{"formula": "transition state of the gas-phase protolysis Ru(CH2CHCH2)2(cod) + HCOOH → Ru(CH2CHCH2)(HCOO)(cod) + CH3CHCH2", "case": "singlet path; cod: 1,5-cyclooctadiene", "xc": "ωB97X-D3(BJ)", "imaginary frequency magnitude [1/cm]": 1275, "Ru–H bond length (additional bond between the reactants) [Å]": 2.02, "Ru-H Mayer bond order (extra bond between the reactants)": 0.20, "net charge of the first reactant fragment from Hirshfeld population analysis [e]": 0.11}
{"formula": "SiHI2OCH3 + CH3OH → SiI2(OCH3)2 + H2 protolysis transition state in the gas phase", "case": "singlet path", "xc": "ωB97X-D3(BJ)", "imaginary frequency magnitude [1/cm]": 1414, "Si–H bond length (additional bond between the reactants) [Å]": 1.87, "Si-H Mayer bond order (extra bond between the reactants)": 0.19, "net charge of the first reactant fragment from Hirshfeld population analysis [e]": -0.16}